Computed values

HSE06 gives the (001) CoCu8 surface (I4/mmm) (7.1 Å thin film) a theoretical band-gap energy of 0.0 eV.